First-principles data

compound  space group  system  observed  functional  remark  result
Na4MgTe2Br2  #139  -  -  LDA  -  average electron effective mass 0.34 mₑ
WCrGe2Si2  #38  -  -  PBE  -  volume per atom 13.9 Å³ per atom
β-zirconium diiodide  -  atomically thin sheet, 1 layer  -  r2SCAN+rVV10  -  average nearest-neighbor distance ⟨dNN⟩ 2.938 Å; geometric thickness (center to center of the outermost atoms) 4.410 Å; a 3.751 Å; lattice constant b 6.873 Å
SnGe3Si2N8  #160  aluminum at the silicon position (AlSi) (6-fold site), 1 in 4  -  PBEsol  -  maximum spin magnetic moment on a single atom 0.070 μ_B
Mg2AgZn  Fm-3m  Cd substituting for Ag, 1 in 8  -  PBE+D3  doubtful: it includes the strain energy of another functional's geometry  substitutional energy 0.98 eV
aluminum phosphide (AlP)  -  slab model of the (110) surface, about 10 Å thick, with As for the outermost P  -  PBE  -  electron affinity χ 4.53 eV
Al4P3As  R3m  (11-20) surface, 9.8 Å film  -  HSE06  -  electron affinity χ 4.50 eV
HfSnS2Se2  #6  atomically thin sheet, 3 layers  -  rev-vdW-DF2  doubtful  vacuum work function 6.10 eV
TiO2  P3221  (10-11) surface, 3.9 Å film  bulk TiO2 (anatase, I41/amd): smallest direct gap 3.5 eV  vdW-DF-cx  -  computed Eg (direct) 2.654 eV
CdI2-type hafnium diselenide  -  atomically thin sheet, 3 layers  -  r2SCAN+rVV10  -  cleavage energy 0.32 J m⁻²
Na2Se3  Cmc21  (110) surface, 17.3 Å film  -  PBEsol  -  electron affinity χ 4.03 eV
CdGa4As4Se  #8  germanium at the gallium position (GeGa) (site 2 of 4), 1 in 12  -  PET-OMat-S (machine-learned potential)  -  substitutional energy 0.92 eV
Cu2WS2Se2  #35  atomically thin sheet, 1 layer  -  HSE06  -  computed Eg (direct) 2.585 eV
O3-type NaCrS2  R-3m  (11-20) surface, 7.1 Å film  -  HSEsol  -  computed band gap Eg 1.46 eV
YScInN3  #44  -  -  r2SCAN  -  average electron effective mass 0.42 mₑ
InGa2Al3N6  #156  magnesium at the aluminum position (MgAl) (site 1 of 3), 11.1% Mg  -  B3LYP  doubtful  M_tot per cell 0.500 μ_B; maximum spin magnetic moment on a single atom 0.114 μ_B